Calculated properties

crystal & space group & theory & theoretical maximum gap around the Fermi energy [eV] & theoretical HOMO-LUMO gap [eV] \\
\hline
BeP2 (beryllium diphosphide) & C2/c & DFT-HSE06 & 1.570 & 1.570 \\